Calculated properties

gallium aluminum nitride (GaAlN2) [P3m1, #156], -2.4% biaxial strain parallel to (0001) by DFT-PBE => hole mass (harmonic mean over directions) 0.697 m_e, energy relative to the unstrained cell 18.34 meV/atom, mean in-plane stress, positive in tension -11.23 GPa
KH2PO3Te [Cm, #8], +2.4% strain along the [010] axis, no transverse cell relaxation by DFT-r2SCAN (remark: doubtful) => hole mass (harmonic mean over directions) 1.773 m_e
HgPNI2 [Amm2, #38] by DFT (LDA) (remark: doubtful) => hole mass (harmonic mean over directions) 0.731 m_e
yttrium indium nitride (Y3In4N7) [C2/m, #12], lattice fixed to that of Y3Sc4N7 by mBJ (remark: doubtful) => hole mass (harmonic mean over directions) 0.723 m_e